Calculated properties

## Pd1 Rh1 Se3 [R-3, #148]
PBEsol results
electronic DOS in a window of about ±0.4 eV centered on the Fermi energy: 0.550 states/eV per atom

## Cr1 K1 Li1 Se4 Ti1 [P2/m, #10]
WC results
electronic DOS in a window of about ±0.4 eV centered on the Fermi energy: 0.380 states/eV per atom
spin polarisation near the Fermi level: 92.37 %
highest spin moment of any atom: 3.261 μB

## PtPd3Cu3 [R-3], neutral Pd-on-Pt antisite, 28-atom cell
MS0 results
electronic DOS in a window of about ±0.4 eV centered on the Fermi energy: 0.888 states/eV per atom

## Ge2 Ir1 Ti2 [P4/mnc, #128]
HSE06 results
electronic DOS in a window of about ±0.4 eV centered on the Fermi energy: 0.467 states/eV per atom

## Cr1 Fe5 Ni6 [C2/m, #12], neutral Ni antisite on the Fe site (next to 4 Fe and 8 Ni), supercell of 24 atoms
HSE06 results
remark: doubtful: the cells may be in different spin or electronic states, so their differences needn't come from the stated change
electronic DOS in a window of about ±0.4 eV centered on the Fermi energy: 0.316 states/eV per atom
spin polarisation near the Fermi level: -22.53 %
total magnetization of the cell: 44.58 μB
highest spin moment of any atom: 3.426 μB

## hexagonal Ti3Sn, Ge atom occupying a Sn lattice site, substituted fraction x = 1/6
r2SCAN+SOC results
electronic DOS in a window of about ±0.4 eV centered on the Fermi energy: 1.071 states/eV per atom

## Sc2Rh4ZnGa [P4/mmm], neutral Zn-on-Rh antisite, 32-atom cell
HSE06 results
electronic DOS in a window of about ±0.4 eV centered on the Fermi energy: 0.205 states/eV per atom

## Ba1 Ir1 Rh1 Sn2 [I-4m2, #119], Cs atom occupying a Ba lattice site, substituted fraction x = 1/5
HSE12 results
electronic DOS in a window of about ±0.4 eV centered on the Fermi energy: 0.227 states/eV per atom

## Au1 Nb2 Ru2 [P4/mbm, #127], neutral Nb antisite on the Au site, supercell of 30 atoms
SG4 results
electronic DOS in a window of about ±0.4 eV centered on the Fermi energy: 0.757 states/eV per atom

## Ta5NbW3Ru3 [Pm]
vdW-DF3-opt1 results
remark: doubtful: the average over energy may be far from the value at the Fermi level itself, and can even change the other way
electronic DOS in a window of about ±0.4 eV centered on the Fermi energy: 0.506 states/eV per atom

## Fe5 Ni2 Pd1 Pt2 [P4/mmm, #123], Co atom occupying a Pt lattice site, 25% Co substitution
WC results
electronic DOS in a window of about ±0.4 eV centered on the Fermi energy: 0.869 states/eV per atom
spin polarisation near the Fermi level: -58.46 %
total magnetization of the cell: 34.42 μB
highest spin moment of any atom: 2.846 μB

## Fe11Si [C2/m]
r2SCAN+rVV10 results
electronic DOS in a window of about ±0.4 eV centered on the Fermi energy: 0.583 states/eV per atom
spin polarisation near the Fermi level: -38.40 %
highest spin moment of any atom: 2.788 μB